Within r2SCAN, an Au3Ir electrode on a-Al2O3 (remark: a learned potential made the glass; this method failed a lab check: effective work function on HfO₂) is found to have an effective work function of 5.08 eV.
a Zn3Al electrode on a-Al2O3 was studied in r2SCAN (remark: a learned potential made the glass; this method failed a lab check: effective work function on HfO₂), where its effective work function equals 3.73 eV.
Within r2SCAN, an AgRe electrode on a-ZrO2 (remark: a learned potential made the glass; this method failed a lab check: effective work function on HfO₂) is found to have an effective work function of 4.01 eV.
Within r2SCAN, a CaGa electrode on a-HfO2 (remark: a learned potential made the glass; this method failed a lab check: effective work function on HfO₂) is found to have an effective work function of 3.26 eV.
Within r2SCAN, a CoHf electrode on a-SiO2 (remark: a learned potential made the glass) is found to have an effective work function of 3.69 eV, a work function of the parted electrode of 3.36 eV and a unrelaxed work of separation of 2.44 J/m².
Within r2SCAN, a PdZr electrode on a-ZrO2 (remark: a learned potential made the glass; this method failed a lab check: effective work function on HfO₂) is found to have an effective work function of 3.81 eV.
Within r2SCAN, Ti3Tl on amorphous HfO2 (remark: a learned potential made the glass; this method failed a lab check: effective work function on HfO₂) is found to have an effective work function of 3.68 eV.
Within r2SCAN, a Re3Ti electrode on a-HfO2 (remark: a learned potential made the glass; this method failed a lab check: effective work function on HfO₂) is found to have an effective work function of 3.84 eV.
an AuCo electrode on a-SiO2 was studied in r2SCAN (remark: a learned potential made the glass), where its effective work function equals 4.80 eV, its work function of the parted electrode equals 4.94 eV and its unrelaxed work of separation equals 0.181 J/m².
Within r2SCAN, a BeRu electrode on a-ZrO2 (remark: a learned potential made the glass; this method failed a lab check: effective work function on HfO₂) is found to have an effective work function of 4.17 eV.
Zn3Lu on amorphous SiO2 was studied in r2SCAN (remark: a learned potential made the glass), where its effective work function equals 3.62 eV, its work function of the parted electrode equals 3.37 eV and its unrelaxed work of separation equals 1.26 J/m².
Within r2SCAN, a FeTa electrode on a-HfO2 (remark: a learned potential made the glass; this method failed a lab check: effective work function on HfO₂) is found to have an effective work function of 3.71 eV.
Within r2SCAN, a Mo3Ru electrode on a-Al2O3 (remark: a learned potential made the glass; this method failed a lab check: effective work function on HfO₂) is found to have an effective work function of 4.10 eV.
a CrRh electrode on a-ZrO2 was studied in r2SCAN (remark: a learned potential made the glass; this method failed a lab check: effective work function on HfO₂), where its effective work function equals 4.30 eV.
a Ni3Ca electrode on a-ZrO2 was studied in r2SCAN (remark: a learned potential made the glass; this method failed a lab check: effective work function on HfO₂), where its effective work function equals 3.64 eV.
a Tc3Ir electrode on a-ZrO2 was studied in r2SCAN (remark: a learned potential made the glass; this method failed a lab check: effective work function on HfO₂), where its effective work function equals 4.42 eV.
Within r2SCAN, Al3Co on amorphous Al2O3 (remark: a learned potential made the glass; this method failed a lab check: effective work function on HfO₂) is found to have an effective work function of 3.71 eV.
Within r2SCAN, an Al3Nb electrode on a-SiO2 (remark: a learned potential made the glass) is found to have an effective work function of 3.86 eV, a work function of the parted electrode of 4.22 eV and a unrelaxed work of separation of 0.555 J/m².
an Ag electrode on a-HfO2 was studied in r2SCAN (remark: a learned potential made the glass; this method failed a lab check: effective work function on HfO₂), where its effective work function equals 4.00 eV.
Within r2SCAN, an AuNi electrode on a-ZrO2 (remark: a learned potential made the glass; this method failed a lab check: effective work function on HfO₂) is found to have an effective work function of 4.60 eV.
a Mg3Be electrode on a-Al2O3 was studied in r2SCAN (remark: a learned potential made the glass; this method failed a lab check: effective work function on HfO₂), where its effective work function equals 3.46 eV.
a HfIr electrode on a-HfO2 was studied in r2SCAN (remark: a learned potential made the glass; this method failed a lab check: effective work function on HfO₂), where its effective work function equals 3.79 eV.
an Ir electrode on a-Al2O3 was studied in r2SCAN (remark: a learned potential made the glass; this method failed a lab check: effective work function on HfO₂), where its effective work function equals 4.86 eV.
Within r2SCAN, an AuRu electrode on a-HfO2 (remark: a learned potential made the glass; this method failed a lab check: effective work function on HfO₂) is found to have an effective work function of 4.76 eV.